RhAs in Pnma, (100) surface, 14.1 Å film
functional: PBEsol
work function: 5.0 eV

NbCrN in P4/nmm, (101) surface, 11.1 Å film
functional: PBEsol
work function: 4.2 eV

Sc$_2$O in P$\bar{3}$m1, (11$\bar{2}$0) surface, 8.0 Å slab
functional: HSE06
work function: 3.3 eV

Nb$_5$Te$_4$ in I4/m, (110) surface, 7.3 Å slab
functional: HSE06
work function: 3.8 eV

Sr$_3$RuC$_4$ in C2/m, (010) surface, 7.5 Å slab
functional: PBEsol
work function: 2.5 eV

Hf$_2$NbGa in P4/mmm, (110) surface, 4.9 Å slab
functional: r2SCAN
work function: 4.3 eV

RuCuAl4 in P4/mmm, (101) surface, 10.0 Å film
functional: r2SCAN
work function: 4.3 eV

Ga in Cmcm, (010) surface, 4.0 Å slab
functional: PBEsol
work function: 4.5 eV
measured: Ga (Cmce): work function = 4.2 eV (metallic)

NbRh in Pmma, (110) surface, 7.8 Å film
functional: HSE06
work function: 3.9 eV

IrCo$_5$Ni in I4mm, (100) surface, 6.3 Å slab
functional: HSE06
remark: doubtful
work function: 4.2 eV

IrIn$_3$ in Pnma, (100) surface, 3.7 Å slab
functional: PBEsol
work function: 3.7 eV

SrPd$_4$Bi$_2$, (001)-oriented film, thickness ≈ 11 Å, indices referred to the ordered cell
functional: HSE06
work function: 3.9 eV